Calculated properties

* Sc5SeP4 (space group R-3m): DFT-PBEsol V/N 18.4 Å3/atom
* La2NiVO6 (space group R-3): CHGNet 0.3.0 (machine-learned potential) (remark: not the ground state; without LO-TO splitting) highest phonon wavenumber at q = 0 (without LO–TO splitting) 565 cm⁻¹